DFT results

We ran EAM (force field) on orthorhombic ordered Ta₇Mo₀.₅W₀.₅ [Cmmm] and found that its volume is 17.7 Å³/atom.

We ran r²SCAN on monoclinic Hf₂Ti₄PdSb [Pm] and found that its volume is 18.1 Å³/atom.